According to DFT-PBEsol, ordered Cs0.5Rb0.5AlS2 (C2) (under uniaxial strain of -1% in the [010] direction) (remark: without LO-TO splitting) has a top optical phonon of 519 cm-1.

According to DFT-PBEsol, AgGa2PTe2 (I-4m2) has a volume of 26.3 Å³/atom.

At the DFT-r2SCAN level, K2NiF4-type dicalcium silicate (+2.4% [110] uniaxial strain, lateral dimensions fixed) shows a lowest optical phonon at the zone centre (negative if imaginary) of 179.2 cm⁻¹, a mean electronic relative permittivity of 3.496 and a long-wavelength refractive index (mean over directions) of 1.870. In the lab, unstrained Ca2SiO4 (β (larnite), P21/c) shows a refractive index of 1.715 (at 589 nm).

According to SG4, LaSn2 (P-3m1) (with the lattice vectors of SrSn2) (remark: without LO-TO splitting) has a top optical phonon of 133 cm-1.

According to DFT-PBEsol, ordered Mn3In0.5Ga0.5C (Fm-3m) (under uniaxial strain of -2% in the [001] direction) has a net moment of 0.80 μB/atom.

At the r2SCAN+rVV10 level, Ca2HfZrSbP3 (Pm) (at 1 GPa) shows a density of states within about 0.2 eV of the Fermi level of 0.143 states/eV per atom.

According to PET-OMat-S (machine-learned potential), Li2BeSi (F-43m) has an energy of formation of -0.17 eV/atom.

According to PBEsol+D3(BJ), ordered In0.25Ga0.75P0.5As0.5 (Cm) (remark: doubtful: it includes the strain energy of another functional's geometry) has an energy of formation of -0.26 eV/atom.

According to DFT-PBEsol, MgTe (F-43m) has a bulk modulus of 36 GPa.

According to DFT-PBEsol, Cu2Pt3 (P-3m1) has an energy of formation of 0.17 eV/atom.

According to SevenNet-0 (machine-learned potential), BaScGeF (P4/nmm) (+2% biaxial strain in the (110) plane) has an energy relative to the unstrained cell of 4.863 meV/atom and a mean in-plane stress, positive in tension of 1.528 GPa.

According to PBEsol+DMFT, Ca4Co (Pm-3m) has a largest lasting moment of a d shell in the paramagnet of 0.430 μB, a largest instantaneous moment of a d shell of 1.233 μB and a mass enhancement of the quasiparticles of 1.322.